First-principles data

## Pb7Sb2F20 (space group #12)
a learned potential, harmonic, on a structure that the potential relaxed and DFT didn't results
lowest optical phonon at Γ (negative if imaginary) by a learned potential: 22 cm⁻¹
highest phonon at Γ without the LO shift by a learned potential: 545 cm⁻¹
lowest phonon among the waves that double the cell (negative if imaginary) by a learned potential: 9 cm⁻¹
most imaginary phonon (negative, or 0 if there is none) by a learned potential: 0 cm⁻¹
top of the phonon spectrum by a learned potential: 572 cm⁻¹
mean phonon frequency by a learned potential: 182 cm⁻¹